First-principles data

TaNbPd₁₀Ag₄ (Cmmm, #65) / MGGAC / density of states within about 0.4 eV of the Fermi energy: 0.434 states/eV per atom
In₃AlGa₃P₂As₅ (Cm, #8) / r2SCAN / v_L (polycrystal): 4.956 km/s / polycrystalline shear wave velocity: 2.830 km/s / θ_D^el: 323.0 K
MgV₂Rh₃ (P4/mmm, #123), (101) face, 10.9 Å film / HSE06 / density of states within about 0.2 eV of the Fermi energy: 0.482 states/eV per atom
SrBi₂O₄ (R-3m, #166), atomically thin sheet, 2 layers / LAK / computed smallest direct gap: 3.081 eV
ordered NiSi₀.₈₇₅Ge₀.₁₂₅ (R3, #146) / r2SCAN / density ρ: 6.765 g cm⁻³ / mean NN distance: 2.345 angstrom / lattice parameter a: 6.341 angstrom / lattice parameter c: 15.62 angstrom / average distance between Si and its 7 nearest neighbours: 2.401 angstrom / average distance between Ge and its 7 nearest neighbours: 2.453 angstrom
Ba₄SbS₂ (Cmcm, #63) / r2SCAN+D4 (remark: doubtful: it includes the strain energy of another functional's geometry) / E_f: -1.82 eV/atom
CaYS2 (P63/mmc), (11-20) surface, 3.9 Å film / HSE06 / work function: 2.74 eV
ordered Ga₀.₅Al₀.₅Sb (Pmn2₁, #31), (100) face, 13.0 Å film / PBEsol / VBM depth below vacuum: 4.77 eV
FeNi6Ag (P4/mmm), Cr substituting for Fe, 1 in 4 / PBEsol / lattice parameter a: 3.561 angstrom / lattice parameter c: 7.091 angstrom / mean distance between the dopant and its 12 nearest neighbours: 2.455 angstrom / atomic volume change ΔΩ/Ω_0: -0.086 %
Ca2AgGaN (P21/m), (001) surface, 22.1 Å film / PET-MAD-S 1.6 (machine-learned potential) / surface energy per unit area: 0.56 J m-2
YScAu₂Ga₂ (P-3m1, #164), (11-20) face, 8.8 Å film / optB88-vdW (remark: doubtful: it includes the strain energy of another functional's geometry) / surface energy per unit area: 1.52 J m-2
FePt4 (I4/m), (100) surface, 9.2 Å film / r2SCAN / surface energy per unit area: 2.28 J m-2
Sb₆SSe₃Te₅ (Cm, #8) / r2SCAN+D3(BJ) / computed smallest direct gap: 0.284 eV
K₂LiInAs₂ (Cmce, #64) / HSE06 / computed electronic band gap: 1.35 eV
breyite (CaSiO3) (P-1) / r2SCAN+rVV10 / E_f: -3.31 eV/atom [experimental value: formation enthalpy -1628.4 kJ/mol, or -3.3754 eV/atom (α (cyclowollastonite), 298.15 K)]
Sc₂GaAl₂N₅ (R-3m, #166) / r2SCAN / lattice parameter a: 3.031 angstrom / lattice parameter c: 36.70 angstrom
CoC₄N₂H₄Cl₂, atomically thin sheet / LDA / maximum local spin moment: 2.496 Bohr magnetons
LaPt₄CuGa₂ (R-3m, #166) / MS-PBEl / density of states within about 0.4 eV of the Fermi energy: 0.409 states/eV per atom
TaMoSiC₃ (Cm, #8) / PET-OMAD-S (machine-learned potential) / bulk modulus B_0: 216 GPa
tetragonal diplatinum silicide, Pb-on-Pt substitution, 1 in 16 / HSEsol / density of states within about 0.4 eV of the Fermi energy: 0.242 states/eV per atom
MnCu2Ga (P4/mmm), neutral Mn-on-Cu antisite, 32-atom cell / r2SCAN / density of states within about 0.4 eV of the Fermi energy: 0.391 states/eV per atom / spin polarization ratio near the Fermi energy: -7.06 % / net spin magnetic moment per cell: 4.122 Bohr magnetons / maximum local spin moment: 3.774 Bohr magnetons
Pd5Ni (P4/mmm), (110) surface, 3.8 Å film / HSE06 / net spin moment: 0.51 μB per atom
BaPd₅Ga₂ (Immm, #71), (010) face, 10.6 Å film / HSE06 (remark: doubtful) / density of states within about 0.2 eV of the Fermi energy: 0.273 states/eV per atom
La₃Bi₂Te (Immm, #71), (010) face, 9.8 Å film / LDA (remark: doubtful) / density of states within about 0.2 eV of the Fermi energy: 0.304 states/eV per atom
Y₂Fe₃Al (P6₃/mmc, #194), (10-10) face, 8.9 Å film / vdW-DF2 / computed electronic band gap: 0.00 eV
Ca₂Bi₃ (C2/m, #12) / PET-OMat-S (machine-learned potential) / minimum optical phonon frequency ω_min at the Γ point (imaginary modes negative): 29.22 cm^-1
Ca2BiF (P21/c) / GW (G₀W₀@r2SCAN) / computed smallest direct gap: 1.844 eV
Cu₂MoCl₆, neutral Cl vacancy in a sheet, 36-atom cell / r2SCAN / thickness d from the bottommost to the topmost atom: 3.439 angstrom / average outward relaxation of the first-neighbor shell around the defect: 1.124 angstrom / largest atomic shift in the host crystal: 1.848 angstrom
Sn₃Ge₂S₂Se₈ (P-3m1, #164), P-on-S substitution, 1 in 6 / vdW-DF-cx (remark: doubtful: it includes the strain energy of another functional's geometry) / energy of substitution: 1.95 eV
Rb₂AgCoCl₆ (P-3m1, #164) / PBEsol / mean atomic volume: 26.5 Å^3/atom
Cu₂ZnAlGa (Fmm2, #42) / SevenNet-l3i5 (machine-learned potential) / bulk modulus B_0: 97 GPa
chalcopyrite copper indium sulfide (I-42d, #122), B-on-Cu substitution, 1 in 8 / optB88-vdW / computed energy gap between occupied and unoccupied states: 0.000 eV